Simulation summary

Within r2SCAN meta-GGA, a neutral Mn-on-Ni antisite (site 2 of 5) in MoMnNi14 [P4/mmm] (32-atom cell) is found to have a density of states N(E) averaged over approximately EF ± 0.4 eV of 0.933 states/eV per atom, a near-EF spin polarization of -44.56 %, a net magnetic moment of the simulation cell (spin only) of 26.11 μ_B and a highest spin moment of any atom of 3.762 μ_B.
A neutral Sn vacancy in AgSn2 [I4/mmm] (27-atom cell) was studied in r2SCAN+SOC, where its density of states N(E) averaged over approximately EF ± 0.4 eV equals 0.388 states/eV per atom.
B on the C site (B_C) (next to 3 Ta and 3 Zr) in trigonal Zr₂TaC₂N [P3m1, no. 156] (1 in 8) was studied in HSE12, where its density of states N(E) averaged over approximately EF ± 0.4 eV equals 0.192 states/eV per atom.
Within r2SCAN meta-GGA, a neutral Si vacancy (site 2 of 3) in SrLaSi3 [Cmcm] (30-atom cell) is found to have a density of states N(E) averaged over approximately EF ± 0.4 eV of 0.443 states/eV per atom.
Within r2SCAN-L, a neutral Ir vacancy in IrCu3 [P63/mmc] (24-atom cell) is found to have a density of states N(E) averaged over approximately EF ± 0.4 eV of 0.819 states/eV per atom.
Within DFT-LDA, BaCu2Ge [C2/m] is found to have a density of states N(E) averaged over approximately EF ± 0.4 eV of 0.435 states/eV per atom.
Within r2SCAN meta-GGA, W on the Ni site (W_Ni) in tetragonal nickel aluminate (NiAl₂O₄) [I4₁/amd, no. 141] (1 in 4) is found to have a density of states N(E) averaged over approximately EF ± 0.4 eV of 0.229 states/eV per atom, a near-EF spin polarization of -88.88 %, a net magnetic moment of the simulation cell (spin only) of 2 μ_B and a highest spin moment of any atom of 1.683 μ_B.
Within GGA-PBEsol, Ta on the Ti site (Ta_Ti) in a sheet of titanium disulfide (TiS₂) (25% Ta) is found to have a density of states N(E) averaged over approximately EF ± 0.4 eV of 0.382 states/eV per atom.